DFT results

amorphous In-Ga-Zn-O (In:Ga:Zn = 1:3:6), Ga atom (bonded to 4 O; 3.05 Å from the defect) at an O vacancy holding two H (charge 0; as two H on metals; the missing O was bonded to 1 In, 1 Ga and 1 Zn; nearest metals Ga at 2.2 Å, Zn at 2.2 Å, In at 2.3 Å, Zn at 3.3 Å and Zn at 3.5 Å) | r2SCAN (remark: such values missed their lab check; a learned potential made the glass) | ⁷¹Ga C_Q: 11.1 MHz | asymmetry parameter of the nuclear quadrupole interaction: 0.53
amorphous InGaZnO$_4$, Ga atom (bonded to 4 O at 1.81 to 1.87 Å) (the higher in coupling of 2 such), defect-free, quenched sample 5 | HSE06 on r2SCAN geometries (remark: such values missed their lab check; a learned potential made the glass) | ⁷¹Ga C_Q: 17.5 MHz
amorphous In-Ga-Zn-O (In:Ga:Zn = 2:3:1), Ga atom (bonded to 5 O; 2.81 Å from the defect) at interstitial H (charge -1; as a hydroxyl; nearest metals Zn at 2.5 Å, Ga at 2.5 Å, Ga at 2.6 Å, Ga at 2.8 Å and Ga at 3.2 Å) | r2SCAN (remark: such values missed their lab check; a learned potential made the glass; metals trap two of the electrons, and in HSE06 such forms are almost never as stable as charge +1) | ⁷¹Ga C_Q: -12.3 MHz | asymmetry parameter of the nuclear quadrupole interaction: 0.53
amorphous In-Ga-Zn-O (In:Ga:Zn = 1:2:1), Ga atom (bonded to 5 O at 1.84 to 2.22 Å), defect-free, quenched sample 3 | r2SCAN with semicore states (remark: such values missed their lab check; a learned potential made the glass) | ⁷¹Ga C_Q: 19.6 MHz